Calculated properties

Compound, Symmetry, Method, Remark, Formation energy [eV/atom], observed
PbGeSi4N8, F-43m, revPBE, doubtful: it includes the strain energy of another functional's geometry, -0.32, -
InAlPCl, #160, LDA, doubtful: it includes the strain energy of another functional's geometry, -0.58, -
BaCaW2O8, #82, LDA, -, -3.03, -
Hg2SSe, #115, GGA-PBE, doubtful, -0.21, -
Ba3ZrTi2O9, #99, MACE-MPA-0 (machine-learned potential), -, -3.26, -
Li2TaNbS6, #26, GGA-PBE, -, -1.04, -
MgBeSe2, #166, PET-MAD-S 1.6 (machine-learned potential), -, -0.85, -
SrNbPS6, P312, LDA, -, -0.90, -
Zr3NbMo2N6, #8, r²SCAN+rVV10, doubtful: it includes the strain energy of another functional's geometry, -1.30, -
tin monoxide, #36, SevenNet-l3i5 (machine-learned potential), doubtful: it includes the strain energy of another functional's geometry, -1.16, SnO (P4/nmm): formation enthalpy = -285.8 kJ/mol (298 K)
CdHgBe2Te4, #156, LAK, doubtful: it includes the strain energy of another functional's geometry, -0.23, -
NiPdRh4S8, #216, MACE-MPA-0 (machine-learned potential), -, -0.44, -